Calculated properties

DFT-HSE06 run on In2GeO (R-3m) finished: calculated bandgap = 0.00 eV
DFT-HSE06 run on GaKBr3 (C2/m) finished: calculated bandgap = 4.14 eV
HISS run on IrLaNaSr2 (P4/mmm) finished: calculated bandgap = 0.00 eV
DFT-HSE06 run on Hg4Pb2Se3S3 (P1), +3% biaxial strain parallel to (001), zero out-of-plane strain finished: calculated bandgap = 1.83 eV
DFT-HSE06 run on Pd2Re (Cmcm), in the unit cell of ReNi2 finished: calculated bandgap = 0.00 eV
LDA (VWN) run on rhombohedral europium oxyfluoride finished: calculated bandgap = 0.00 eV
DFT-r2SCAN run on Mg7ZnO8 (R-3m) finished: calculated bandgap = 4.33 eV
TASK run on Al3In2As2Sb3 (R3m), (0001) biaxial strain, ε = -3% finished: calculated bandgap = 1.19 eV
B1WC run on zinc oxide (P42/mnm), [001] axis strained uniaxially by +0.8% finished: calculated bandgap = 2.21 eV [experiment: unstrained ZnO (hexagonal): band gap = 3.3 eV (4 K, direct)]
DFT-HSE06 run on InGaAs2O8 (Immm) finished: calculated bandgap = 2.42 eV
N12-SX run on Zn2PAt (I-42d) finished: calculated bandgap = 2.27 eV
SG4 run on SrCuIn (C2/m), on the lattice of SrAgIn finished: calculated bandgap = 0.00 eV
DFT-HSE06 run on In6TiHfSc4 (I4/mmm), (001) biaxial strain, ε = +1.5% finished: calculated bandgap = 0.00 eV
DFT-PBEsol run on PbCa3S4 (P4/mmm), at 8 GPa finished: calculated bandgap = 0.44 eV
DFT-r2SCAN run on RbAgBr2 (P4/nmm), on the lattice of CsAgBr2 finished: calculated bandgap = 2.18 eV
TM run on manganese telluride (F-43m) finished: calculated bandgap = 0.00 eV [experiment: MnTe (zincblende, F-43m): band gap = 3.2 eV (film, metastable, MBE-grown)]
DFT-HSE06 run on AlScN2 (P4/mmm), +1.6% biaxial strain parallel to (001), zero out-of-plane strain finished: calculated bandgap = 1.87 eV
rVV10 run on ZrNb4S9Te (P3m1) finished: calculated bandgap = 0.00 eV
DD-r²SCANH+SOC run on K3NbS4 (I-43m), on the lattice of Tl3NbS4 finished: calculated bandgap = 4.12 eV
rev-vdW-DF2 run on Al5N2P3 (R3m), in the unit cell of Al5N2As3 finished: calculated bandgap = 0.00 eV
SOGGA11 run on InNiPdCd (F-43m) finished: calculated bandgap = 0.00 eV
Hartree-Fock run on AlScCu2Se4 (I-42m), (001) biaxial strain, ε = +1.5% finished: calculated bandgap = 8.79 eV
HSE12s run on HP3-silicon disulfide, uniaxial ε_[110] = +2.25%, ε_⊥ = 0 finished: calculated bandgap = 4.38 eV
r²SCAN-L run on MgScCu2Ag2 (Imm2) finished: calculated bandgap = 0.00 eV